YFeC2 (Cc) / DFT (r2SCAN) / mean Bader charge (Y): 1.84 e / mean Bader charge (Fe): 0.34 e / mean Bader charge (C): -1.09 e
ZnTeO4 (Pnc2) / DFT (r2SCAN) / mean Bader charge (Zn): 1.45 e / mean Bader charge (Te): 3.42 e / mean Bader charge (O): -1.22 e
Ba(OH)Cl·2H2O (P4/nmm) / r²SCAN+rVV10 / mean Bader charge (Ba): 1.64 e / mean Bader charge (O): -1.31 e / mean Bader charge (H): 0.62 e / mean Bader charge (Cl): -0.81 e
CaMg6Zr (P4/mmm) / DFT (r2SCAN) / mean Bader charge (Ca): 1.17 e / mean Bader charge (Mg): 0.43 e / mean Bader charge (Zr): -3.77 e
Cs2KSc3F12 (R-3m) / DFT (r2SCAN) / mean Bader charge (Cs): 0.94 e / mean Bader charge (K): 0.91 e / mean Bader charge (Sc): 2.25 e / mean Bader charge (F): -0.79 e
Mn2CoRh9 (P4/mmm) / DFT (r2SCAN) / mean Bader charge (Mn): 0.92 e / mean Bader charge (Co): 0.51 e / mean Bader charge (Rh): -0.26 e
Y2CoIr3 (R-3m) / DFT (r2SCAN) / mean Bader charge (Y): 1.68 e / mean Bader charge (Co): 0.06 e / mean Bader charge (Ir): -1.14 e
Sr2PdAuP2 (P-6m2) / DFT (r2SCAN) / mean Bader charge (Sr): 1.45 e / mean Bader charge (Pd): -0.56 e / mean Bader charge (Au): -0.62 e / mean Bader charge (P): -0.87 e
α-CsCl (Pm-3m) / r²SCAN+rVV10 / mean Bader charge (Cs): 0.85 e / mean Bader charge (Cl): -0.85 e
Mg31NiO32 (Pm-3m) / r²SCAN+U / mean Bader charge (Mg): 1.74 e / mean Bader charge (Ni): 1.25 e / mean Bader charge (O): -1.73 e
La6CoIn2Ga (R-3) / DFT (r2SCAN) / mean Bader charge (La): 0.87 e / mean Bader charge (Co): -1.16 e / mean Bader charge (In): -1.32 e / mean Bader charge (Ga): -1.41 e
AgBiVO5 (C2/c) / DFT (r2SCAN) / mean Bader charge (Ag): 0.74 e / mean Bader charge (Bi): 2.35 e / mean Bader charge (V): 2.25 e / mean Bader charge (O): -1.07 e